## AgCoGe2 (Pmn21)
GGA-PBE results
density of states within about 0.2 eV of the Fermi level: 0.534 states/eV per atom

## ordered ZrSi0.5Ge0.5 (Pmmm)
LDA+SOC results
density of states within about 0.2 eV of the Fermi level: 0.433 states/eV per atom

## EuGa4 (I4/mmm), (001) biaxial strain, ε = +3%
LDA (VWN) results
remark: doubtful
density of states within about 0.2 eV of the Fermi level: 0.428 states/eV per atom
spin polarisation near the Fermi level: 28.52 %

## CuZn (Pmma)
BLYP results
density of states within about 0.2 eV of the Fermi level: 0.253 states/eV per atom
mean Fermi velocity: 12.12 10⁵ m/s

## ordered ZrS0.5Se0.5Te (P3m1)
LDA results
remark: doubtful
density of states within about 0.2 eV of the Fermi level: 0.261 states/eV per atom

## Cu4Nb2TaTi (P4mm)
vdW-DF2 results
density of states within about 0.2 eV of the Fermi level: 1.000 states/eV per atom

## Li4MoO4 (I4/m)
GGA-PBE results
density of states within about 0.2 eV of the Fermi level: 0.284 states/eV per atom
spin polarisation near the Fermi level: 70.57 %

## InGaSbAs (R3m)
PBE+D3(BJ) results
density of states within about 0.2 eV of the Fermi level: 0.111 states/eV per atom

## Ge2WZr (Immm)
GGA-PBE results
density of states within about 0.2 eV of the Fermi level: 0.522 states/eV per atom
mean Fermi velocity: 5.798 10⁵ m/s

## Co3Cu3Ni4 (P3m1), (0001) biaxial strain, ε = -3%
AM05 results
density of states within about 0.2 eV of the Fermi level: 0.909 states/eV per atom
spin polarisation near the Fermi level: -55.86 %
largest spin moment on one atom: 1.610 μB

## MoS4Sn, 2D sheet, at the lattice parameters of VSnS4
LDA results
density of states within about 0.2 eV of the Fermi level: 0.434 states/eV per atom

## AgCuSn8 (C222)
GGA-PBE results
density of states within about 0.2 eV of the Fermi level: 0.469 states/eV per atom

## ordered Ga0.25Al0.75Sb (Pmm2)
LDA results
density of states within about 0.2 eV of the Fermi level: 0.619 states/eV per atom

## ordered Hf0.75Zr0.25C (Cmmm), uniaxial [100] strain of -1.5%
GGA-PBEsol results
density of states within about 0.2 eV of the Fermi level: 0.142 states/eV per atom
energy relative to the unstrained cell: 3.715 meV/atom
uniaxial stress, positive in tension: -6.497 GPa

## HfTiN2 (P4/mmm)
r2SCAN+rVV10 results
density of states within about 0.2 eV of the Fermi level: 0.404 states/eV per atom
mean Fermi velocity: 7.446 10⁵ m/s

## C40 Si2V (P6422), -4.5% [11-20] uniaxial strain, lateral dimensions fixed
GGA-PBE results
density of states within about 0.2 eV of the Fermi level: 0.579 states/eV per atom
energy relative to the unstrained cell: 33.46 meV/atom
uniaxial stress, positive in tension: -19.73 GPa